DFT results

PBEsol gives TaW (space group Cmmm) (-1.5% uniaxial strain along [100]) a density of states within about 0.2 eV of the Fermi level of 0.689 states/eV per atom, a mean Fermi velocity of 6.853 10⁵ m/s, an energy relative to the unstrained cell of 3.025 meV/atom and a uniaxial stress, positive in tension of -4.232 GPa.

PBE gives Nb2VN3 (space group Immm, no. 71) a density of states within about 0.2 eV of the Fermi level of 0.573 states/eV per atom, a spin polarisation near the Fermi level of 22.86 % and a largest spin moment on one atom of 0.896 μB.

PBE gives Mo2ReS6 (space group Cm, no. 8) (-3% isotropic strain within the (001) plane) a density of states within about 0.2 eV of the Fermi level of 0.346 states/eV per atom.

PBEsol gives LaAu2Si2 (space group I4/mmm) a density of states within about 0.2 eV of the Fermi level of 0.271 states/eV per atom.

PBEsol gives La2VMoN4 (space group P-6m2, no. 187) a density of states within about 0.2 eV of the Fermi level of 0.365 states/eV per atom.

MS2 gives Fe5Co4Pt (space group P4/mmm, no. 123) a density of states within about 0.2 eV of the Fermi level of 0.548 states/eV per atom, a spin polarisation near the Fermi level of -50.35 % and a largest spin moment on one atom of 3.005 μB.

LDA gives ScCuCdAl (space group F-43m) a density of states within about 0.2 eV of the Fermi level of 0.358 states/eV per atom and a mean Fermi velocity of 6.438 10⁵ m/s.

PBEsol predicts that La2AuZn (space group P4/mmm) (+1.6% biaxial strain in the (001) plane) has a density of states within about 0.2 eV of the Fermi level of 0.967 states/eV per atom.

PBE+D3 predicts that Cu2PbSnTe4 (space group I-4, no. 82) (+1.6% isotropic strain within the (100) plane) has a density of states within about 0.2 eV of the Fermi level of 0.560 states/eV per atom, an energy relative to the unstrained cell of 0.229 meV/atom and a mean in-plane stress, positive in tension of 0.321 GPa.

PBE gives FePtNi6 (space group Pmm2, no. 25) (-1.5% isotropic strain within the (001) plane) a density of states within about 0.2 eV of the Fermi level of 1.267 states/eV per atom, a spin polarisation near the Fermi level of -71.56 %, a largest spin moment on one atom of 2.915 μB, an energy relative to the unstrained cell of 5.267 meV/atom and a mean in-plane stress, positive in tension of -4.944 GPa.

PBEsol gives MnP-type NiSi (space group Pnma) (-0.5% uniaxial strain along [010]) a density of states within about 0.2 eV of the Fermi level of 0.245 states/eV per atom, an energy relative to the unstrained cell of 0.075 meV/atom and a uniaxial stress, positive in tension of -0.587 GPa.

PBEsol predicts that TaSiCSn (space group Pmm2) (-2.4% biaxial strain in the (001) plane) has a density of states within about 0.2 eV of the Fermi level of 0.454 states/eV per atom, a mean Fermi velocity of 4.526 10⁵ m/s and a mean in-plane stress, positive in tension of -6.524 GPa.

PBE predicts that HfNb4C2N3 (space group R3m) (at 4 GPa) has a density of states within about 0.2 eV of the Fermi level of 0.318 states/eV per atom.

LDA predicts that cobalt iodide (space group P4/mmm, no. 123) (remark: not the ground state) has a density of states within about 0.2 eV of the Fermi level of 1.896 states/eV per atom, a mean Fermi velocity of 2.307 10⁵ m/s, a spin polarisation near the Fermi level of -80.21 % and a largest spin moment on one atom of 1.740 μB.

PBEsol gives manganese telluride (space group Fm-3m, no. 225) (remark: not the ground state; doubtful) a density of states within about 0.2 eV of the Fermi level of 0.746 states/eV per atom and a mean Fermi velocity of 5.246 10⁵ m/s.

PBE predicts that Bi2RuTiO6 (space group P4/mmm, no. 123) has a density of states within about 0.2 eV of the Fermi level of 0.453 states/eV per atom, a spin polarisation near the Fermi level of -16.26 % and a largest spin moment on one atom of 0.278 μB.

r2SCAN+rVV10 predicts that HfTiSe4 (space group P-3m1, no. 164) has a density of states within about 0.2 eV of the Fermi level of 0.119 states/eV per atom.

PBEsol gives SrTi3O6 (space group P4/mmm) a density of states within about 0.2 eV of the Fermi level of 0.445 states/eV per atom, a spin polarisation near the Fermi level of 72.29 % and a largest spin moment on one atom of 1.449 μB.

GFN1-xTB (tight binding) gives boron phosphide (space group P6_3/mmc, no. 194) (remark: doubtful: it relaxed to a cell whose proportions differ from the given one's by over 8%) a density of states within about 0.2 eV of the Fermi level of 0.459 states/eV per atom, a mean Fermi velocity of 8.669 10⁵ m/s and an energy relative to the zinc blende structure of 1081 meV/atom.

PW91 predicts that Co3NiGeSi3 (space group Pm) (on the lattice of Pt3NiGeSi3) has a density of states within about 0.2 eV of the Fermi level of 0.646 states/eV per atom.

PBE gives Ni2GeSi (space group P2_1, no. 4) (-2.4% isotropic strain within the (001) plane) a density of states within about 0.2 eV of the Fermi level of 0.375 states/eV per atom.

PBE predicts that BaSnSTe (space group Pmm2, no. 25) (constrained to the BaNiSTe lattice) has a density of states within about 0.2 eV of the Fermi level of 0.343 states/eV per atom.

r2SCAN predicts that SiH4 (space group Cmcm) has a density of states within about 0.2 eV of the Fermi level of 0.129 states/eV per atom.

vdW-DF-cx gives Ta3PtSi4 (space group Pm, no. 6) a density of states within about 0.2 eV of the Fermi level of 0.497 states/eV per atom.